## clean (111) surface of copper, tricarbonyl(2,3-dimethylbutadiene)ruthenium adsorbed on a full inhibitor layer of 3-hexyne (bound by hexyne → C6H9* + ½ H2; 2.7 per nm²), less one molecule per cell,, 1.48 nm² cell, gas at 10 Pa
transition-state theory on optB88-vdW//r2SCAN+rVV10 results
remark: not checked against measurements; with estimated vibrations
base-10 logarithm of the equilibrium fractional coverage of the intact adsorbate at 250 °C, without reactions: -5.5

## a-SiO$_{2}$ surface terminated by 4.1 Si-CH$_{3}$ nm⁻², aniline adsorbed, 1.45 nm² cell, gas at 10 Pa
transition-state theory on r2SCAN+rVV10 results
remark: not checked against measurements; one patch of a glass that a learned potential made; the slab may have a lower form
base-10 logarithm of the equilibrium fractional coverage of the intact adsorbate at 250 °C, without reactions: -5.6

## a-Al$_{2}$O$_{3}$ (7.2 OH/nm²), diethyl disulfide adsorbed, 1.11 nm² cell, gas at 10 Pa
transition-state theory on optB88-vdW//r2SCAN+rVV10 results
remark: not checked against measurements; one patch of a glass that a learned potential made; the slab has a lower form
base-10 logarithm of the equilibrium fractional coverage of the intact adsorbate at 250 °C, without reactions: -2.0

## β-Si$_{3}$N$_{4}$(0001) slab carrying 6.0 OH and 6.0 NH surface groups per nm², dichlorobis(cyclopentadienyl)hafnium adsorbed, 1.50 nm² cell, gas at 10 Pa
transition-state theory on HSE06-D3(BJ)//r2SCAN+rVV10 results
remark: not checked against measurements; the slab has a lower form
base-10 logarithm of the equilibrium fractional coverage of the intact adsorbate at 250 °C, without reactions: -6.2

## clean (100)-oriented TiN surface, MoCl5 adsorbed on a full inhibitor layer of 3-hexyne (bound by hexyne → C6H9* + ½ H2; 2.8 per nm²), 1.78 nm² cell, gas at 10 Pa
transition-state theory on rev-vdW-DF2//r2SCAN+rVV10 results
remark: not checked against measurements; with estimated vibrations
base-10 logarithm of the equilibrium fractional coverage of the intact adsorbate at 400 °C, without reactions: -1.1

## clean (110) surface of molybdenum, H2 adsorbed on a full inhibitor layer of pyrrole (bound by pyrrole → C4H4N* + ½ H2; 4.6 per nm²), 1.54 nm² cell, gas at 10 Pa
transition-state theory on optB88-vdW//r2SCAN+rVV10 results
remark: r2SCAN+rVV10 missed its lab check on layers' densities and losses
base-10 logarithm of the equilibrium fractional coverage of the intact adsorbate at 250 °C, without reactions: -7.5

## amorphous MoO3 with 4.1 OH per nm² (a model of molybdenum's native oxide), carrying the product of Mo(CO)6 → Mo(CO)5* + CO, H2 adsorbed, 1.46 nm² cell, gas at 10 Pa
transition-state theory on rev-vdW-DF2//r2SCAN+rVV10 results
remark: not checked against measurements; one patch of a glass that a learned potential made; the precursor's own reaction is doubtful
base-10 logarithm of the equilibrium fractional coverage of the intact adsorbate at 250 °C, without reactions: -7.9

## clean (110) surface of tungsten, HfCl4 adsorbed on a full inhibitor layer of 1,3-diisopropylimidazol-2-ylidene (bound by IiPr → C9H15N2* + ½ H2; 1.3 per nm²), 1.48 nm² cell, gas at 10 Pa
transition-state theory on r2SCAN+rVV10 results
remark: not checked against measurements; with estimated vibrations
base-10 logarithm of the equilibrium fractional coverage of the intact adsorbate at 250 °C, without reactions: 0.0

## clean (0001) surface of ruthenium, tetrakis(dimethylamido)hafnium adsorbed on a full inhibitor layer of butylamine (bound by BuNH2 → C4H10N* + ½ H2; 2.5 per nm²), less one molecule per cell,, 1.57 nm² cell, gas at 10 Pa
transition-state theory on rev-vdW-DF2//r2SCAN+rVV10 results
remark: not checked against measurements; with estimated vibrations
base-10 logarithm of the equilibrium fractional coverage of the intact adsorbate at 250 °C, without reactions: -6.2

## hydroxylated monoclinic ZrO$_{2}$($\bar{1}$11) facet bearing 4.5 bridging OH groups per square nanometer, tricarbonyl(trimethylenemethane)ruthenium adsorbed on a full inhibitor layer of butylphosphonic acid (bound by BuPO3H2 + OH* → PC4H10O3* + H2O; 4.5 per nm²), less one molecule per cell,, 1.33 nm² cell, gas at 10 Pa
transition-state theory on r2SCAN+rVV10 results
remark: not checked against measurements; the reference layer relaxed to a lower form; with estimated vibrations
base-10 logarithm of the equilibrium fractional coverage of the intact adsorbate at 250 °C, without reactions: -8.8

## clean (001) surface of C54-type TiSi$_{2}$, bis(dimethylamino)dimethylsilane adsorbed, 1.57 nm² cell, gas at 10 Pa
transition-state theory on rev-vdW-DF2//r2SCAN+rVV10 results
remark: not checked against measurements; the slab has a lower form
base-10 logarithm of the equilibrium fractional coverage of the intact adsorbate at 250 °C, without reactions: -4.5

## amorphous TiO2 with 4.1 OH per nm², tetraisopropoxohafnium adsorbed, 1.46 nm² cell, gas at 10 Pa
transition-state theory on ωB97M-V//r2SCAN+rVV10 results
remark: not checked against measurements; one patch of a glass that a learned potential made
base-10 logarithm of the equilibrium fractional coverage of the intact adsorbate at 250 °C, without reactions: 0.0

## a-HfO$_{2}$ (6.7 OH/nm²), (cyclopentadienyl)tris(dimethylamido)hafnium adsorbed on a full inhibitor layer of butyltrihydroxysilane (bound by Si(nBu)(OH)3 + OH* → SiC4H11O3* + H2O; 4.2 per nm²), 1.19 nm² cell, gas at 10 Pa
transition-state theory on rev-vdW-DF2//r2SCAN+rVV10 results
remark: not checked against measurements; one patch of a glass that a learned potential made; the reference layer relaxed to a lower form; with estimated vibrations
base-10 logarithm of the equilibrium fractional coverage of the intact adsorbate at 250 °C, without reactions: -9.8

## bare Si(100), with buckled dimers (p(2×2)), SiHCl3 adsorbed, 1.18 nm² cell, gas at 10 Pa
transition-state theory on rev-vdW-DF2//r2SCAN+rVV10 results
remark: this method missed its lab check on desorption
base-10 logarithm of the equilibrium fractional coverage of the intact adsorbate at 250 °C, without reactions: -8.4

## Cu2O(100) with 5.6 bridging OH per nm² (a model of copper's native oxide), pyridine adsorbed, 1.43 nm² cell, gas at 10 Pa
transition-state theory on rev-vdW-DF2//r2SCAN+rVV10 results
remark: not checked against measurements
base-10 logarithm of the equilibrium fractional coverage of the intact adsorbate at 250 °C, without reactions: -6.5

## W native oxide, modeled as a-WO$_{3}$ with 4.1 OH/nm², HfCl4 adsorbed on a full inhibitor layer of (dimethylamino)trimethylsilane (bound by SiMe3(NMe2) + H* → SiC3H9* + C2H7N; 2.7 per nm²), 1.46 nm² cell, gas at 10 Pa
transition-state theory on optB88-vdW//r2SCAN+rVV10 results
remark: not checked against measurements; one patch of a glass that a learned potential made; with estimated vibrations
base-10 logarithm of the equilibrium fractional coverage of the intact adsorbate at 250 °C, without reactions: -8.2

## amorphous Si$_{2}$N$_{2}$O surface model with NH$_{2}$, OH and NH groups at respective areal densities of 1.7, 3.4 and 3.4 nm⁻², PCl3 adsorbed, 1.18 nm² cell, gas at 10 Pa
transition-state theory on optB88-vdW//r2SCAN+rVV10 results
remark: not checked against measurements; one patch of a glass that a learned potential made; the slab has a lower form
base-10 logarithm of the equilibrium fractional coverage of the intact adsorbate at 250 °C, without reactions: -6.5